At the r²SCAN+rVV10 level, the band of the Si-Si stretch of Si bonded to three C and Si (mixed with the motion of the slab's own bonds; one mode per cell) at the reacting site after the step Si-H* + SiMe3(NMe2) → Si-SiMe3* + HNMe2 on hydrogen-terminated Si0.5Ge0.5(100) (2×1 reconstruction, one hydrogen atom at each end of every dimer) (1.2 nm² cell) (remark: not checked against measurements; this method's intensities are noisy on Si and Ge, and weak ones by twofold or more; one random arrangement of the alloy; the product may have lower forms) shows an infrared intensity (per cell, field normal to the surface) of 0.1 km/mol.

At the r²SCAN level, an O atom (bonded to 3 In and 1 Zn; 3.39 Å from the defect) at interstitial H (charge +1; as a hydroxyl; nearest metals In at 2.4 Å, In at 2.8 Å, In at 2.8 Å, In at 2.9 Å and Ga at 3.0 Å) in amorphous InGaZnO_x (In/Ga/Zn molar ratio 4/1/1) (remark: not checked against measurements; a learned potential made the glass; without the cell's charged background, about 0.2 eV higher per unit of positive charge; with the core hole its sign may differ) shows an initial-state O 1s binding-energy shift (relative to its element's mean in the defect-free film) of -0.04 eV and an initial-state O 1s binding-energy shift (relative to the same atom without the defect) of 0.36 eV.

According to r²SCAN, an O atom (neighbours Zn at 1.92 Å (which has 3 O), Zn at 1.97 Å (4 O), Zn at 2.13 Å (4 O), Zn at 2.18 Å (5 O); 2.4 Å from the defect) at an O vacancy (charge +1; the missing O was bonded to 1 Ga and 2 Zn; nearest metals Ga at 1.8 Å, Zn at 1.8 Å, Zn at 1.8 Å, Zn at 3.1 Å and Zn at 3.4 Å) in non-crystalline Ga-Zn oxide of metal composition Ga:Zn = 1:5 (remark: not checked against measurements; a learned potential made the glass; this form is never the stable one in HSE06) has an isotropic ¹⁷O hyperfine coupling of -46.8 MHz, a principal ¹⁷O hyperfine value (smallest in size) of -36.5 MHz, a principal ¹⁷O hyperfine value (middle in size) of -36.7 MHz and a principal ¹⁷O hyperfine value (largest in size) of -67.3 MHz.

According to r²SCAN+rVV10, the reaction RuO4 → RuO3* + O* at a full inhibitor layer of ethanol (bound by EtOH → C2H5O* + ½ H2; 4.7 per nm²), less one molecule per cell, on bare Cu(111) (1.48 nm² cell) (remark: not checked against measurements; the inhibitors move aside, over an unknown barrier) has a reaction energy (from the separated reactants to the adsorbed products) of -3.62 eV.

According to r²SCAN+rVV10, MoCl5 adsorbed on a full inhibitor layer of ethanethiol (bound by EtSH → C2H5S* + ½ H2; 6.1 per nm²) on W(110) (clean surface) (1.48 nm² cell) (remark: not checked against measurements; the adsorbed precursor is ionized, so this holds only at about one per cell) has a molecular adsorption energy (negative if bound) of -2.01 eV.

At the RPBE//rev-vdW-DF2 level, the reaction Ru(acac)2(CO)2(g) + 18 N2O(g) → Ru(s) + 12 CO2(g) + 7 H2(g) + 18 N2(g) (acac: acetylacetonate) (remark: this method missed its lab check, putting depositions too far uphill) shows an electronic reaction energy of -41.83 eV, a reaction free energy with each gas at 1 bar (200 °C) of -55.77 eV, a reaction free energy with each gas at 1 bar (300 °C) of -58.22 eV and a reaction free energy with each gas at 1 bar (400 °C) of -60.71 eV.

At the RPBE//rev-vdW-DF2 level, the reaction CO2* → CO* + O* on Mo(110) shows an activation barrier from the adsorbed reactant of 0.19 eV and an energy of the transition state relative to the gas-phase reactant of -0.39 eV.

At the r²SCAN ΔSCF level, a vanadium-for-silicon substitution in quartz (SiO2) (space group P3221, no. 154) (charge +1, atom: O with 1 Si at 1.68 Å and 1 V at 1.70 Å, 1.7 Å from the defect) (remark: such values missed their lab check) shows a core-level O 1s binding-energy shift (relative to the perfect crystal) of 0.99 eV, an initial-state part of the O 1s shift (relative to the perfect crystal) of 2.26 eV and a final-state (screening) part of the O 1s shift (relative to the perfect crystal) of -1.27 eV.